First-principles data

monoclinic Sn3Ge4Si3 (space group Cm, no. 8), +3% (11-20) biaxial strain, out-of-plane dimension fixed by DFT (PBEsol) -> energy relative to the unstrained structure 19.21 meV atom⁻¹, average in-plane normal stress (+ tensile, − compressive) 3.838 GPa
rhombohedral MoSeTe (space group R3m, no. 160) by SevenNet-0+D3(BJ) (machine-learned potential) -> incompressibility 53 GPa